Calculated properties

a single Pt adatom on monolayer MoS2 under 1.5% of biaxial tension by r²SCAN+rVV10 → nearest-neighbor S distance at the lowest-energy site 2.29 Å, Δz from the clean surface's topmost atom, at the most stable binding site 1.19 Å, net Bader charge at the lowest-energy adsorption site 0.09 e, abs(ms) of the adatom from Hirshfeld partitioning, lowest-energy adsorption site 0.00 Bohr magnetons
monoclinic hafnium oxide, W at the Hf position paired with a vacant O site (W_Hf–Va_O), O site type: 3 × Hf at mean 2.08 Å, spin polarization 2 μB at q = 0 and 3 μB at q = -1, metastable minimum used for q = 0 by r2SCAN meta-GGA (remark: the host also self-traps holes; from an extrapolated curve; such barriers missed their lab check, and real ones can be far lower) → classical hole trapping barrier from configuration-coordinate potential energy curves, defect charge -1 before capture 1.99 eV
Br/Si0.5Ge0.5(100)-p(2×2) (buckled dimers) at 9.8 Br nm⁻², from the clean surface, reaction HBr(g) → Br(surface) + 1/2 H2(g), periodic surface cell, 1.23 nm² in area by RPBE//r²SCAN+rVV10 (remark: r2SCAN+rVV10 missed its lab check on metals; a rebuilt layer, which a real surface needn't reach; one random arrangement of the alloy) → integral reaction energy at this coverage, averaged from zero coverage -0.80 eV
α-Al2O3 (R-3c), Ca on Al's site next to interstitial H, charge -1, spin 1/2, about C1 symmetry, nucleus: Ca with 6 O at 2.07 to 2.29 Å, part of the defect, 2.71 Å from the atom with the most spin by HSE06 hybrid DFT (remark: this charge is never the stable one; the isotropic part lacks core polarization) → ⁴³Ca hyperfine tensor eigenvalue of smallest absolute value 1.09 MHz, ⁴³Ca principal hyperfine constant A2 (middle in magnitude) 1.44 MHz, ⁴³Ca principal hyperfine constant A3 (largest in magnitude) 1.47 MHz
fluorinated bixbyite Y2O3(111), with 3.1 F per nm², reaction Y* + 3 F* + 3 Si(CH3)3(OCH3)(g) → Y vacancy + Y(OCH3)3(g) + 3 SiF(CH3)3(g) at a top Y atom (originally bonded to 3 O and 3 F), 1.94 nm² cell by ωB97M-V//r²SCAN+rVV10 (remark: r2SCAN+rVV10 missed its lab check on which materials etch) → overall ΔE per removed atom 9.19 eV
the aqueous cleavage of the Hf-O bond of Hf(OSiH3)2(OH)-OSiH3 (a cluster model of a silicate of Hf) by HF2⁻, 3 further explicit waters, etchant at 1 mol/L, a path on which the metal first binds the new group by ωB97M-V/SMD//B3LYP-D4 (remark: this method missed its lab check; includes the metal's uptake of water; the metal may hold too few waters; forms with a further bridge, which can be much lower, were left out) → Gibbs energy ΔG at 25 °C of the third intermediate referenced to the separated reactants (uncleaved bond, new ligand other than water at the metal centre) -90.8 kJ mol⁻¹, ΔG‡ of TS4 (Hf–O bond scission) measured from the separated reactants at 25 °C -50.2 kJ mol⁻¹, Gibbs free energy of the product complex relative to the separated reactants at 25 °C -94.4 kJ mol⁻¹
near-interface Ga dangling bond (3 × N back bonds) with NH2 added, SiO2 on polar GaN faces, 0.7 Å deep in GaN, interface 1, Ga-face (0001) GaN/SiO2 by HSE06 hybrid DFT (remark: one site in one model; the site was built around H, so may be tight; a lower structure may be missing; the passivant also bonds to other atoms; its depth differs with its charge; not checked against measurements) → ΔE of passivation with N2 and H2 molecular references at EF = E_midgap(GaN), negative = exothermic -1.17 eV, ΔE_pass for NH3 → 1/2 H2 passivation (exothermic < 0), EF at midgap of GaN -0.06 eV
low-cristobalite SiO2(101) (single-silanol coverage: 4.9 nm⁻²), band of the rock of CH3 bonded to N (mixed with the antisymmetric N-C stretch of CH3 bonded to N; bend of OH bonded to Si; the 2nd highest in wavenumber of 3 such; 10 modes per cell) at the reacting site after the step O-SiMe3* + Sn(NMe2)4 → O-Sn(NMe2)3* + SiMe3(NMe2) (earlier: SiMe3(NMe2) binds at O-H and loses NMe2 as HNMe2), computational cell 1.6 nm² in area by rev-vdW-DF2 (remark: not checked against measurements; the product may have lower forms) → IIR per cell (E ⊥ surface) 40 km/mol
clean 2×1-reconstructed Si(001) surface, band of the scissor of GeH2 bonded to two Ge (mixed with the scissor of GeH2 bonded to Ge; one mode per cell) at the reacting site after the step Ge2H6(g) → Ge2H5* + H* (at the two atoms of one dimer (bare Si and bare Ge)), computational cell 2.4 nm² in area by DFT (PBEsol) (remark: the product may have lower forms) → harmonic frequency 812 cm^-1
In-Ga-O in the amorphous phase (In:Ga at. ratio 1:1), O atom (neighbours Ga at 1.77 Å (which has 4 O), Ga at 1.79 Å (4 O)), quenched, defect-free, sample ID 8, 1 eV broadening applied, energy calibrant: measured ZnO peak by r²SCAN with a full core hole (remark: such values missed their lab check; a learned potential made the glass) → oxygen K-edge photoabsorption onset (defined by σ reaching 0.25 Mb) 531.78 eV, O K-edge absorption centroid position in the 528–548 eV window 538.53 eV, location of the 1st of 2 maxima in the O K-edge absorption cross-section 536.1 eV, energy of the 2nd of 2 peaks in the O K-edge XANES 539.6 eV
beta-gallium oxide (C2/m), Ca at the Ga position paired with F at the O position (Ca_Ga–F_O), ground-state structure at each charge state q by HSEsol (remark: not checked against measurements) → V_rel (q = 0) 12.3 Å^3, dE_f/dε for biaxial strain in the (001) plane, tension positive, q = 0 -227 meV/%, strain coefficient of the formation energy for uniaxial stress along [100], tension positive, charge state q = 0 -52 meV/%
SiH2I2 adsorbed on bare Cu(100), coverage 0.99 per nm², intact by r²SCAN+rVV10 (remark: at best metastable, as a reacted form is lower in r2SCAN+rVV10) → E_def(surface) 0.08 eV, deformation energy of the adsorbate 1.82 eV, interaction energy of the strained adsorbate and surface in the distortion/interaction analysis -3.41 eV, ΔEc,nl on adsorption (nonlocal dispersion term) -0.55 eV, ΔZPVE upon adsorption -0.08 eV, highest harmonic wavenumber of the adsorbate 1441 cm^-1
thermal ALD of HfSi on Si-terminated HfSi(210) (axes b < c < a) from Hf(CH3O)(MeCp)2(CH3), then SiH4, then H2, doses: 10 Pa for 2 s then 100 Pa for 10 s then 100 Pa for 10 s, with 5 s purges by a mean-field microkinetic model on rev-vdW-DF2 (worse than guessing on published processes) (remark: this model missed its lab check; the model has no sink for the precursor's carbon, so any that stays limits growth; no growth of HfSi, with solid SiC favoured; that may be false, as this functional puts deposition too far uphill) → net growth per cycle (GPC) of Hf at 400 °C 0.00 atoms/nm², net growth per cycle (GPC) of Si at 400 °C 0.00 atoms/nm²
O vacancy decorated with NH near the interface of amorphous HfO2 on amorphous SiO2, depth in a-HfO2 = 0.3 Å, relative to interface 1 by TASK (remark: one site in one model; the glass itself may hold the carrier; includes a wider rearrangement of the stack; the same calculation in HSE06 missed its lab check) → trap energy ET − EV for the 0/-2 transition, with respect to the a-HfO2 valence band 4.34 eV
Ta (Im-3m), Y migration by the vacancy mechanism, on Ta's site, paired with a vacancy of Ta by optB86b-vdW on r²SCAN geometries (remark: not checked against measurements; may not be converged with the cell's size) → solute–vacancy binding energy (positive = attractive) 1.07 eV
stepped Au(100) surface with a single Ni adatom at a close-packed step by transition-state theory on r²SCAN+rVV10 (remark: this method missed its lab check on barriers) → step-edge diffusion hop rate per path along the lower side of the step at 25 °C 330 s⁻¹, step-edge diffusion hop rate per path along the lower side of the step at 100 °C 37000 s⁻¹, step-edge diffusion hop rate per path along the lower side of the step at 250 °C 8.1e+06 s⁻¹, step-edge diffusion hop rate per path along the lower side of the step at 400 °C 1.6e+08 s⁻¹